Calculated properties

CaAg2Ga intermetallic [Pnma, #62] | DFT-r2SCAN | colour CIELAB (L*): 83 | colour CIELAB (a*): -1 | colour CIELAB (b*): -2 | colour CIELAB (C*): 2
MgZn2-type Ru2Sm | DFT-r2SCAN | net moment without 4f moments: 0.00 μB per formula unit
Nb3Fe8Cu intermetallic [R3m, #160] | DFT-r2SCAN | states at the Fermi level per eV per atom of its element (Nb 4d): 1.18 | states at the Fermi level per eV per atom of its element (Fe 3d): 0.61 | states at the Fermi level per eV per atom of its element (Cu 3d): 0.14
In12Ga3Sn intermetallic [Pmmm, #47] | DFT-r2SCAN | electrons per atom (filled shells, Ga 4p): 1.7 | band centre from the Fermi level (filled shells, Ga 4p): -3.43 eV | electrons per atom (filled shells, Sn 5s): 1.6 | band centre from the Fermi level (filled shells, Sn 5s): -6.49 eV | electrons per atom (filled shells, Sn 5p): 2.3 | band centre from the Fermi level (filled shells, Sn 5p): -3.03 eV
NbRh3Al2 intermetallic [P4/mmm, #123] | DFT-r2SCAN | unscreened plasma energy of free electrons: 5.45 eV | least unscreened plasma energy over polarisations: 5.28 eV | lowest plasmon: 20.96 eV | sunlight absorbed by an opaque piece: 42 % | daylight through a 10 nm film: 20 % | width of hyperbolic range: 0.00 eV
Ti4Ni15Cu intermetallic [P4/mmm, #123] | DFT-r2SCAN | mean Bader charge (Ti): 1.45 e | mean Bader charge (Ni): -0.39 e | mean Bader charge (Cu): 0.02 e
Cu3TeS3F [R3m, #160] | DFT-r2SCAN | volume: 18.5 Å³/atom
Ni5CuGa3 intermetallic [P6_3/mcm, #193] | DFT-r2SCAN | electrons per atom (filled shells, Ni 3d): 8.9 | band centre from the Fermi level (filled shells, Ni 3d): -1.93 eV | electrons per atom (filled shells, Cu 3d): 9.7 | band centre from the Fermi level (filled shells, Cu 3d): -3.24 eV | electrons per atom (filled shells, Ga 4s): 1.3 | band centre from the Fermi level (filled shells, Ga 4s): -7.45 eV
BaZn3Sn3 intermetallic [R-3m, #166] | DFT-r2SCAN | reflectance (450 nm): 61 % | reflectance (550 nm): 55 % | reflectance (633 nm): 55 % | reflectance (650 nm): 55 %
MgAg8Ga6 intermetallic [R-3, #148] | DFT-r2SCAN | quadrupole coupling size (Ga): 16.6 MHz | highest NQR line (Ga): 8.30 MHz
TaAu5 intermetallic [P-62m, #189] | DFT-r2SCAN | volume: 17.3 Å³/atom
FrZnMnF6 [Imma] | r2SCAN+U | largest spin moment within a sphere: 3.31 μB | best other order less best altermagnet: -0.9 meV per magnetic atom
FeRu5Al4 intermetallic [P4/mmm, #123] | DFT-r2SCAN | net moment: 0.00 μB/atom
potassium indium antimonide (K6InSb3) [P1, #1] | r2SCAN+rVV10 | electrons per atom (filled shells, K 3p): 6.0 | band centre from the valence band top (filled shells, K 3p): -14.60 eV | electrons per atom (filled shells, In 5s): 1.2 | band centre from the valence band top (filled shells, In 5s): -5.24 eV | electrons per atom (filled shells, In 5p): 2.0 | electrons per atom (filled shells, Sb 5s): 1.7
barium sulfate [I4_1/amd, #141] | DFT-r2SCAN | calculated least direct gap: 6.63 eV
calcium rhodium iridium oxide (CaRhIrO6) [P-31c, #163] | DFT-HSE06 | calculated least direct gap: 0.88 eV
promethium terbium nitride (PmTb3N4) [P2/c, #13] | DFT-r2SCAN (remark: 4f levels left out) | energy above hull: 10 meV/atom | density: 9.16 g/cm³
ZnFe2P2O8 [C2/c, #15] | r2SCAN+U | mean electron mass: 0.78 m_e
Sc2Co3Sn intermetallic [P6_3/mmc, #194] | DFT-r2SCAN | net moment: 0.60 μB/atom
C6H5N3 [P2_1/m, #11] | r2SCAN+rVV10 shifted to the HSE06 gap | refractive index at 589 nm (at 27° from a): 1.52 | refractive index at 589 nm (along b): 1.83 | refractive index at 589 nm (at 32° from c): 2.42
Cs2CoBr4 [P21/m] | DFT-HSE06 | calculated least direct gap: 4.26 eV
Y6Fe2Au intermetallic [Immm, #71] | DFT-r2SCAN | mean Bader charge (Y): 1.08 e | mean Bader charge (Fe): -1.86 e | mean Bader charge (Au): -2.74 e
AlSiSe [R-3m, #166] | r2SCAN+rVV10 | bulk over shear modulus: 1.65 | longitudinal sound speed: 4.75 km/s | transverse sound speed: 2.75 km/s | mean sound speed: 3.06 km/s | Debye temperature: 318 K | minimum lattice thermal conductivity: 0.70 W/(m K)
barium calcium protactinium oxide (Ba3CaPa2O9) [P-3m1, #164] | DFT-r2SCAN | volume: 17.2 Å³/atom